With r2SCAN with HSE06's shift, we obtain for a-Hf0.71Al0.29OxNy (N/(N+O) = 0.1) (remark: a learned potential made the glass) a calculated Tauc gap of 4.51 eV and a refractive index at 633 nm of 2.090.
With r2SCAN with HSE06's shift, we obtain for a-In2O3-SiO2-Al2O3 (41.3 mol% SiO2 and 4.8 mol% Al2O3, balance In2O3) (remark: a learned potential made the glass) a calculated Tauc gap of 2.75 eV and a refractive index at 633 nm of 1.916.
With r2SCAN with HSE06's shift, we obtain for a-Ta2O5-ZrO2 (42.9 mol% Ta2O5, balance ZrO2) (remark: a learned potential made the glass) a calculated Tauc gap of 4.76 eV and a refractive index at 633 nm of 2.128.
With r2SCAN with HSE06's shift, we obtain for a-ZrO2-La2O3-Al2O3-Nb2O5 (22.6 mol% La2O3, 18.2 mol% Al2O3 and 5.1 mol% Nb2O5, balance ZrO2) (remark: a learned potential made the glass) a calculated Tauc gap of 4.87 eV and a refractive index at 633 nm of 2.033.